Calculated properties

α-cristobalite SiO2(101) with 4.9 single silanols per nm², band of the O-H stretch of weakly hydrogen-bonded OH bonded to Si (the lower in wavenumber of 2 such; one mode per cell) at the reacting site before the step O-SiMe3* + SiCl4 → O-SiCl3* + SiMe3Cl (earlier: SiMe3(NMe2) binds at O-H and loses NMe2 as HNMe2), 1.6 nm² cell by PBEsol (remark: not checked against measurements; rough, from few k-points) -> IIR per cell (in-plane, x + y) 560 km/mol
Si(100)-(2×1), with one NH2 and one H on each dimer, and every NH2 on the same side of the row, band of the Hf-N stretch of NH bonded to Hf and Si (one mode per cell) at the reacting site after the step N-H* + Hf(NEtMe)4 → N-Hf(NEtMe)3* + HNEtMe, 1.2 nm² cell by r²SCAN+rVV10 (remark: not checked against measurements; the product may have lower forms) -> out-of-plane IR intensity per cell 3.2 km/mol